Calculated properties

compound & space group & system & theory & result \\
\hline
Ba2Au3 & R-3m & - & DFT-HSE06 & near-Fermi-level density of states (DOS, window half-width ≈ 0.2 eV) 0.468 states/eV per atom; Hill shear modulus 13.98 GPa; Young's modulus E in the Hill approximation 36.82 GPa; C11 61.11 GPa; C12 35.72 GPa; C13 23.01 GPa \\
Cu₂HgGeS₂Te₂ & Fmm2 & - & r2SCAN+rVV10 & near-Fermi-level density of states (DOS, window half-width ≈ 0.2 eV) 0.075 states/eV per atom \\
InSn & P4/mmm & - & DFT-r2SCAN & near-Fermi-level density of states (DOS, window half-width ≈ 0.2 eV) 0.485 states/eV per atom; mean Fermi speed 11.94 10⁵ m/s \\
BaNa₂Mg & Fm3̄m & constrained to the BaCa₂Mg lattice & rev-vdW-DF2 & near-Fermi-level density of states (DOS, window half-width ≈ 0.2 eV) 0.838 states/eV per atom; mean Fermi speed 4.240 10⁵ m/s \\